DFT results

We ran hybrid DFT (HSE06) on an Al substitutional on Ge (Al_Ge) in a sheet of germanium selenide (doped with 3.7% aluminum) (remark: doubtful) and found that its ionization potential is 5.1 eV. When the (010) face of calcium peroxide in C2/c (5.3 Å thick film) is calculated with DFT (LDA), the ionization potential is 3.4 eV. When a free-standing 2D crystal of In2Ga2SSe3 in Pm (layer count 2) is calculated with DFT (LDA) (remark: doubtful), the ionization potential is 6.0 eV. We ran optB88-vdW on the (110) face of NaSrAs in F-43m (15.1 Å thick film) and found that its ionization potential is 3.8 eV. When the (001) face of potassium hexafluoroantimonate in Fm-3m (13.6 Å thick film) is calculated with PBEsol+D3(BJ), the ionization potential is 9.3 eV. We ran rVV10 on a free-standing 2D crystal of neodymium bromide in Cmcm (1 ML) and found that its ionization potential is 6.7 eV. When the (010) face of PbSnSSe in P21/m (8.4 Å thick film) is calculated with DFT-PBEsol, the ionization potential is 4.7 eV. We ran r2SCAN+D3(BJ) on a sheet of WMo3Se4Te4 in Cm (2 layers) (remark: doubtful) and found that its ionization potential is 5.6 eV. When a free-standing 2D crystal of W2Mo3Se10 in Cm (layer count 2) is calculated with r2SCAN+rVV10 (remark: doubtful), the ionization potential is 5.3 eV. We ran DFT (LDA) on a free-standing 2D crystal of In5Ga3Te4Se4 in Cm (1 ML) (remark: doubtful) and found that its ionization potential is 5.3 eV. When the (100) surface of K2Sn3Te5 in C2/m (13.6 Å film) is calculated with hybrid DFT (HSE06), the ionization potential is 4.0 eV. When the (10-10) surface of RbTlI2 in R-3m (8.7 Å film) is calculated with optB86b-vdW, the ionization potential is 5.2 eV.